Simulation summary

Si-N bond breaking by H2O (H<sub>3</sub>PO<sub>4</sub>-assisted, aqueous, Si3N4 cluster model Si(NH<sub>2</sub>)<sub>2</sub>F-N(SiH<sub>3</sub>)<sub>2</sub>), 3 further explicit waters, etchant at 1 mol/L, associative path
functional: ωB97M-V/SMD//B3LYP-D4
remark: this method missed its lab check
free energy of the pre-reaction complex with respect to the isolated reactants at 25 °C: 23.8 kJ mol⁻¹
relative Gibbs energy of TS1 (Si-O formation, 25 °C, separated reactants taken as zero): 26.1 kJ mol⁻¹
relative Gibbs energy of intermediate 1 (adduct, 25 °C, separated reactants = 0): 8.9 kJ mol⁻¹
Gibbs free energy of the second intermediate (adduct) relative to the separated reactants at 25 °C: -9.2 kJ mol⁻¹
ΔG(TS3, H transfer) vs. separated reactants at 25 °C: -8.9 kJ mol⁻¹
G(INT3, adduct) − G(separated reactants) at 25 °C: -40.2 kJ mol⁻¹

the aqueous oxidation of the Si-Si bond of SiH2(SiH3)-SiH3 (a cluster model of silicon) by H2O2 with HF, 3 further explicit waters, etchant at 1 mol/L, its parts already together, one-step oxidation
functional: ωB97M-V/C-PCM//B3LYP-D4
remark: this method missed its lab check
free energy of the pre-reaction complex with respect to the isolated reactants at 25 °C: 35.5 kJ mol⁻¹
Gibbs energy of the transition state relative to the separated reactants (2 Si-O bonds form, Si-Si breaks, O-O breaks and 2 H transfers, 25 °C): 136.3 kJ/mol
G<sub>rel</sub> of the product complex (25 °C, reference: infinitely separated reactants): -465.9 kJ mol⁻¹

Ge–H bond oxidation by peracetic acid (PAA) in water for the Ge(GeH<sub>3</sub>)<sub>2</sub>(SiH<sub>3</sub>)-H cluster model of SiGe, 3 further explicit waters, etchant at 1 mol/L, one-step oxidation
functional: ωB97M-V/SMD//B3LYP-D4
remark: this method missed its lab check
free energy of the pre-reaction complex with respect to the isolated reactants at 25 °C: 20.4 kJ mol⁻¹
G<sub>rel</sub> of the product complex (25 °C, reference: infinitely separated reactants): -341.4 kJ mol⁻¹

attack by H<sub>2</sub>O<sub>2</sub>, with retention of its O–O bond, that ruptures the Ge–O bond of a Ge(OH)F<sub>2</sub>-OGe(OH)<sub>3</sub> cluster representing GeO<sub>2</sub> in aqueous medium, 3 further explicit waters, etchant at 1 mol/L, associative path
functional: r2SCAN-D4/SMD//B3LYP-D4
remark: this method missed its lab check
free energy of the pre-reaction complex with respect to the isolated reactants at 25 °C: 3.2 kJ mol⁻¹
relative Gibbs energy of TS1 (Ge-O formation, 25 °C, separated reactants taken as zero): 16.7 kJ mol⁻¹
relative Gibbs energy of intermediate 1 (adduct, 25 °C, separated reactants = 0): -11.5 kJ mol⁻¹
relative free energy of TS2 at 25 °C (Ge-O bond formation, separated reactants taken as zero): 13.2 kJ mol⁻¹
Gibbs free energy of the second intermediate (adduct) relative to the separated reactants at 25 °C: -3.9 kJ mol⁻¹
ΔG(TS3, H transfer) vs. separated reactants at 25 °C: 0.6 kJ mol⁻¹

Si-Si scission by F⁻(aq) (Si model cluster: Si(OH)<sub>3</sub>-SiH<sub>3</sub>), 4 further explicit waters, etchant at 1 mol/L, associative path
functional: ωB97M-V/SMD//B3LYP-D4
remark: this method missed its lab check
free energy of the pre-reaction complex with respect to the isolated reactants at 25 °C: 9.3 kJ mol⁻¹
relative Gibbs energy of TS1 (Si-F formation, 25 °C, separated reactants taken as zero): 38.5 kJ mol⁻¹
relative Gibbs energy of intermediate 1 (adduct, 25 °C, separated reactants = 0): 21.2 kJ mol⁻¹
free energy of the Si–Si cleavage transition state TS2 at 25 °C relative to the reactants at infinite separation: 41.1 kJ mol⁻¹
ΔG(IM2) relative to isolated reactants (bond cleaved, new group on central atom, T = 25 °C): 14.6 kJ mol⁻¹
ΔG(TS3, H transfer) vs. separated reactants at 25 °C: 16.1 kJ mol⁻¹

aqueous H<sub>2</sub>O<sub>2</sub> oxidation of the Si–H bond in the SiGe model cluster Si(GeH<sub>3</sub>)(OH)<sub>2</sub>–H, 3 further explicit waters, etchant at 1 mol/L, multistep oxidation
functional: PBE0-D3(BJ)/SMD//B3LYP-D4
remark: this method missed its lab check
free energy of the pre-reaction complex with respect to the isolated reactants at 25 °C: 15.3 kJ mol⁻¹
Gibbs free energy of the intermediate (adduct) relative to the separated reactants at 25 °C: 74.9 kJ mol⁻¹
ΔG(25 °C) for separated reactants → TS2 (Si–H and O–O cleavage with H–O formation and H transfer): 101.4 kJ mol⁻¹
G<sub>rel</sub> of the product complex (25 °C, reference: infinitely separated reactants): -435.7 kJ mol⁻¹

aqueous cleavage of the Si-O bond of Si(OH)-O at a corner of the prism Si6O9, on the edge between its two triangles, whose other corners bear H (a cluster model of SiO2) by HF, 3 further explicit waters, etchant at 1 mol/L, associative path
functional: r2SCAN-D4/SMD//B3LYP-D4
remark: this method missed its lab check
free energy of the pre-reaction complex with respect to the isolated reactants at 25 °C: 19.8 kJ mol⁻¹
relative Gibbs energy of TS1 (Si-F formation, 25 °C, separated reactants taken as zero): 43.2 kJ mol⁻¹
relative Gibbs energy of intermediate 1 (adduct, 25 °C, separated reactants = 0): 35.9 kJ mol⁻¹
Gibbs free energy of TS2 (2 H transfers) relative to the separated reactants at 25 °C: 55.7 kJ mol⁻¹
Gibbs free energy of the second intermediate (adduct) relative to the separated reactants at 25 °C: 54.0 kJ mol⁻¹
Gibbs free energy of TS3 (Si-O bond cleavage) relative to the separated reactants at 25 °C: 59.8 kJ mol⁻¹

cleavage of the Si–N bond in the silicon nitride model cluster Si(NH<sub>2</sub>)<sub>2</sub>F-NHSiH<sub>3</sub> by aqueous OH⁻ in the presence of N(CH<sub>3</sub>)<sub>4</sub>⁺, 3 further explicit waters, etchant at 1 mol/L, its parts already together, associative path
functional: LC-ωPBE-D3(BJ)/SMD//B3LYP-D4
remark: this method missed its lab check
free energy of the pre-reaction complex with respect to the isolated reactants at 25 °C: 25.8 kJ mol⁻¹
G(TS1) − G(separated reactants) for Si–O bond formation with H transfer at 25 °C: 46.9 kJ mol⁻¹
relative Gibbs energy of intermediate 1 (adduct, 25 °C, separated reactants = 0): -8.2 kJ mol⁻¹
relative free energy of the second transition structure (H transfer) at 25 °C, with the sum of the isolated reactants set to zero: 28.7 kJ mol⁻¹
Gibbs free energy of the second intermediate (adduct) relative to the separated reactants at 25 °C: 29.8 kJ mol⁻¹
G<sub>rel</sub> of the product complex (25 °C, reference: infinitely separated reactants): -26.8 kJ mol⁻¹

aqueous cleavage of the Si-O bond of SiH2(OSiH3)-OSiH3 (a cluster model of hydrogen silsesquioxane) by water (helped by H3PO4), 3 further explicit waters, etchant at 1 mol/L, associative path
functional: ωB97M-V/SMD//B3LYP-D4
remark: this method missed its lab check
free energy of the pre-reaction complex with respect to the isolated reactants at 25 °C: 34.4 kJ mol⁻¹
ΔG<sub>TS1</sub> vs. isolated reactants (Si–O bond making plus 3 H transfers, T = 25 °C): 81.5 kJ mol⁻¹
Gibbs free energy of the intermediate (adduct) relative to the separated reactants at 25 °C: 76.1 kJ mol⁻¹
G<sub>rel</sub> of the product complex (25 °C, reference: infinitely separated reactants): 37.4 kJ mol⁻¹

reaction of the F⁻ anion with GeH(SiH<sub>3</sub>)<sub>2</sub>–SiH<sub>3</sub> (model compound for SiGe) that cleaves the Ge–Si linkage in water, 3 further explicit waters, etchant at 1 mol/L, direct path with no adduct
functional: LC-ωPBE-D3(BJ)/SMD//B3LYP-D4
remark: this method missed its lab check
free energy of the pre-reaction complex with respect to the isolated reactants at 25 °C: 35.8 kJ mol⁻¹
Gibbs energy of the first transition state relative to the separated reactants (Ge-F forms, Ge-O forms and Ge-Si breaks, 25 °C): 193.1 kJ/mol
Gibbs energy with respect to the infinitely separated reactants of the intermediate with the bond cleaved and a new group attached to the centre at 25 °C: 192.0 kJ mol⁻¹
relative free energy of the second transition structure (H transfer) at 25 °C, with the sum of the isolated reactants set to zero: 188.3 kJ mol⁻¹
G<sub>rel</sub> of the product complex (25 °C, reference: infinitely separated reactants): 69.9 kJ mol⁻¹

the aqueous cleavage of the Si-N bond of Si(NH2)2F-NHSiH3 (a cluster model of silicon nitride) by acid hydrolysis with H3O⁺, 3 further explicit waters, etchant at 1 mol/L, associative path
functional: r2SCAN-D4/SMD//B3LYP-D4
remark: this method missed its lab check
free energy of the pre-reaction complex with respect to the isolated reactants at 25 °C: -3.7 kJ mol⁻¹
relative Gibbs energy of TS1 (Si-O formation, 25 °C, separated reactants taken as zero): 9.9 kJ mol⁻¹
relative Gibbs energy of intermediate 1 (adduct, 25 °C, separated reactants = 0): -16.1 kJ mol⁻¹
relative free energy of the second transition structure (H transfer) at 25 °C, with the sum of the isolated reactants set to zero: -21.1 kJ mol⁻¹
Gibbs free energy of the second intermediate (adduct) relative to the separated reactants at 25 °C: -30.0 kJ mol⁻¹
G(INT3, adduct) − G(separated reactants) at 25 °C: -68.3 kJ mol⁻¹

HF-promoted aqueous hydrolysis of SiH<sub>3</sub>-Cl at the Si-Cl bond, 3 further explicit waters, etchant at 1 mol/L, associative path
functional: DLPNO-CCSD(T)/CBS//B3LYP-D4 plus ωB97M-V/SMD solvation
remark: this method missed its lab check
free energy of the pre-reaction complex with respect to the isolated reactants at 25 °C: 29.0 kJ mol⁻¹
Gibbs free energy of the intermediate (adduct) relative to the separated reactants at 25 °C: 29.7 kJ mol⁻¹
G(TS2) − ΣG(isolated reactants) for Si–Cl bond breaking with 4 H transfers at 25 °C: 45.1 kJ mol⁻¹
G<sub>rel</sub> of the product complex (25 °C, reference: infinitely separated reactants): 12.2 kJ mol⁻¹